r2SCAN meta-GGA run on Cu (copper) in Fm-3m, no. 225, freestanding 1.07 nm (100) film, 6-atomic-layer slab, ordered O adsorption on the top side at a coverage of 7.8 × 10¹⁴ atoms/cm² finished: separation of atomic planes 1 and 2 from the top after relaxation = 1.897 Å, separation of atomic planes 2 and 3 from the top after relaxation = 1.787 Å, separation of atomic planes 3 and 4 from the top after relaxation = 1.804 Å
r2SCAN meta-GGA run on Rh (elemental rhodium) in Fm-3m, no. 225, freestanding 0.66 nm (111) film, 3-atomic-layer-thick film finished: separation of atomic planes 1 and 2 from the top after relaxation = 2.135 Å, separation of atomic planes 2 and 3 from the top after relaxation = 2.135 Å
r2SCAN meta-GGA run on CoSi2 (cobalt disilicide) in Fm-3m, no. 225, freestanding 3.07 nm (111) film, 30-atomic-layer slab, Si-terminated on both sides, unrelaxed spacing of 0.77 Å to the subsurface Co layer, ordered N adlayer of 8.2 atoms/nm² on the top surface (remark: the adsorbed layer is unstable against desorbing as molecules) finished: separation of atomic planes 1 and 2 from the top after relaxation = 0.991 Å, separation of atomic planes 2 and 3 from the top after relaxation = 0.777 Å, separation of atomic planes 3 and 4 from the top after relaxation = 1.503 Å
DFT (PBEsol) run on Co (cobalt metal) in P63/mmc, no. 194, freestanding 1.06 nm (10-10) film, slab of 10 atomic layers cleaved to leave Co 0.71 Å above the underlying plane on each face finished: separation of atomic planes 1 and 2 from the top after relaxation = 0.612 Å, separation of atomic planes 2 and 3 from the top after relaxation = 1.435 Å, separation of atomic planes 3 and 4 from the top after relaxation = 0.695 Å
r2SCAN meta-GGA run on NiSi (nickel monosilicide) in Pnma, no. 62, freestanding 3.06 nm (001) film, atomic layers: 44, termination: Si on Ni (both surfaces), as-cut outer layer spacing: 0.59 Å finished: separation of atomic planes 1 and 2 from the top after relaxation = 0.465 Å, separation of atomic planes 2 and 3 from the top after relaxation = 0.631 Å, separation of atomic planes 3 and 4 from the top after relaxation = 0.498 Å
r2SCAN meta-GGA run on MoSi2 (moly disilicide) in I4/mmm, no. 139, freestanding 1.36 nm (110) film, 6-atomic-layer-thick film finished: separation of atomic planes 1 and 2 from the top after relaxation = 2.220 Å, separation of atomic planes 2 and 3 from the top after relaxation = 2.273 Å, separation of atomic planes 3 and 4 from the top after relaxation = 2.260 Å